* single Mg dopant replacing a host atom 3.7 Å under the Cu(110) surface: r2SCAN+rVV10 on rescaled rev-vdW-DF2 geometries (remark: the same calculation in rev-vdW-DF2 missed its lab check on pure metals) substitution energy of Mg for Cu relative to bulk Mg and bulk Cu 0.09 eV
* amorphous Ga-Zn-O with Ga:Zn = 1:2, Ga atom (neighbours O at 1.82, 1.83, 1.87 and 1.91 Å; nearest metal Zn at 3.02 Å; 5.03 Å from the defect) at an O vacancy (charge +1; the missing O was bonded to 1 Ga and 2 Zn; nearest metals Ga at 1.7 Å, Zn at 1.9 Å, Zn at 2.3 Å, Ga at 3.0 Å and Ga at 3.5 Å): DFT (r2SCAN) (remark: a learned potential made the glass; this form is never the stable one in HSE06) s-channel spin population in the atom's projector augmented-wave sphere 0.002 electrons, p-electron spin moment of the atom within its PAW sphere 0.002 electrons, d-projected spin population within the atomic PAW sphere 0.001 electrons
* potassium–gold neutral-atom pair in isolation, lowest electronic state found, classical scattering by the repulsive part of the potential, by centre-of-mass energy: scalar-relativistic LDA (remark: not checked against measurements) transport cross section at 100 eV 4.35 Å², transport cross section at 300 eV 2.73 Å², transport cross section at 1000 eV 1.51 Å², transport cross section at 3000 eV 0.791 Å²
* electron-impact dissociative attachment of OCH₂CF₃ gas forming CF₃CHO and H⁻, parent molecule: 2,2,2-trifluoroethoxyl radical: r2SCAN-D4//ωB97X-D3(BJ) (remark: not checked against measurements) thermodynamic threshold energy at 0 K 0.52 eV